Within r²SCAN on HSE06 geometries, Y on Hf's site next to interstitial H in HfSiO4 (I41/amd) (charge -1, spin 1/2, about C1 symmetry, nucleus: Si with 4 O at 1.62 to 1.65 Å, 1.87 Å from the atom with the most spin) (remark: this charge is never the stable one) is found to have a net spin on the atom (in its Voronoi cell) of 0.000 electrons.